When Sc2InS (R-3m) is calculated with r2SCAN meta-GGA, the resistivity temperature coefficient α at 300 K is 0.37 % per K, the volume resistivity at 77 K is 4.8 μΩ·cm, the resistivity of a 8 nm nanowire along the most favorable of the three axes at 300 K is 42 μΩ·cm, the current-weighted electron mean free path at 300 K is 6.3 nm, the Drude momentum relaxation time at 300 K is 12 fs and the electronic part of the thermal conductivity at 300 K derived from the electrical resistivity via the W–F law is 25 W m-1 K-1.

We ran r2SCAN meta-GGA on TiRh4Zn2Al (P4/mmm) and found that its resistivity temperature coefficient α at 300 K is 0.37 % per K, its volume resistivity at 77 K is 0.87 μΩ·cm, its resistivity of a 8 nm nanowire along the most favorable of the three axes at 300 K is 14 μΩ·cm, its current-weighted electron mean free path at 300 K is 34 nm, its Drude momentum relaxation time at 300 K is 46 fs and its electronic part of the thermal conductivity at 300 K derived from the electrical resistivity via the W–F law is 110 W m-1 K-1.